{"compound": "Al2InP3", "space_group": "P3m1, no. 156", "method": "GFN1-xTB (tight binding)", "atomic volume [Å3/atom]": 23.1}
{"compound": "CaCuP", "space_group": "P6_3/mmc, no. 194", "method": "rev-vdW-DF2", "remark": "doubtful: the average over energy may be far from the value at the Fermi level itself, and can even change the other way", "density of states within about 0.2 eV of the Fermi energy [states/eV per atom]": 0.070}
{"compound": "Ba8H2OSb4", "space_group": "I4/mmm, no. 139", "method": "MACE-MPA-0 (machine-learned potential)", "elastic stiffness coefficient c44 [GPa]": 11.56, "Voigt-Reuss-Hill Poisson ratio ν_VRH": 0.250, "longitudinal wave speed cL in a polycrystal [km s⁻¹]": 3.184, "polycrystalline shear wave velocity [km s⁻¹]": 1.839, "Debye temperature (elastic) [K]": 185.7}
{"compound": "Ge3Si2Sn", "space_group": "I-4m2, no. 119", "system": "+1% (001) biaxial strain", "method": "PET-OMat-S (machine-learned potential)", "energy relative to the unstrained structure [meV atom⁻¹]": 1.515, "average in-plane stress (tensile positive) [GPa]": 0.971}
{"compound": "Ge5Si", "space_group": "Imm2, no. 44", "system": "-0.5% (001) biaxial strain", "method": "Tersoff (force field)", "atomic volume [Å3/atom]": 22.0}
{"compound": "rock-salt TiN", "space_group": "Fm-3m", "system": "at 3 GPa", "method": "PET-OMat-S (machine-learned potential)", "remark": "without LO-TO splitting", "highest Γ-point phonon frequency [cm-1]": 498}
{"compound": "MoTa2W2", "space_group": "I4mm, no. 107", "method": "PBE", "a [Å]": 3.223, "unit-cell edge length c [Å]": 16.18, "ρ_calc [g/cc]": 16.32, "avg. NN distance rNN [Å]": 2.771, "minimum distance from Ta to its nearest neighbors [Å]": 2.791, "largest Ta–ligand distance in the first coordination shell [Å]": 3.234}
{"compound": "ordered ReSe1.5S0.5", "system": "ultrathin sheet, in the unit cell of Ta2Se3S", "method": "MS2", "remark": "doubtful", "work function [eV]": 4.85}
{"compound": "rock-salt lanthanum monophosphide", "method": "PBE", "remark": "without LO-TO splitting", "highest Γ-point phonon frequency [cm-1]": 169}
{"compound": "BiGeS4Sb", "space_group": "I-4m2, no. 119", "system": "under 8 GPa", "method": "mBJ", "calculated band gap [eV]": 0.00}
{"compound": "ordered TiSi0.5Ge0.5", "space_group": "Pmmm, no. 47", "method": "PBEsol", "remark": "doubtful", "electronic DOS g(EF) [states/eV per atom]": 0.525}
{"compound": "ordered Sn0.75Si0.25", "space_group": "P3m1, no. 156", "system": "-1% (0001) biaxial strain", "method": "PBE", "a [Å]": 4.430, "unit-cell edge length c [Å]": 22.29, "ρ_calc [g/cc]": 5.051, "avg. NN distance rNN [Å]": 2.697, "minimum distance from Si to its nearest neighbors [Å]": 2.632, "largest Si–ligand distance in the first coordination shell [Å]": 2.685}
{"compound": "C2Ge2PbTa3", "space_group": "Cmm2, no. 35", "method": "r2SCAN", "density of states within about 0.2 eV of the Fermi energy [states/eV per atom]": 0.577}
{"compound": "MoNbS4", "space_group": "P-3m1, no. 164", "system": "+1.6% equibiaxial strain in (0001), other strain components zero", "method": "r²SCAN+rVV10", "calculated band gap [eV]": 0.00}
{"compound": "MoSeTe", "system": "sheet, -1.2% biaxial strain in its plane", "method": "Stillinger-Weber (force field)", "remark": "without LO-TO splitting", "highest Γ-point phonon frequency [cm-1]": 378}
{"compound": "cubic rubidium hexabromostannate(IV)", "method": "SevenNet-0 (machine-learned potential)", "atomic volume [Å3/atom]": 36.7}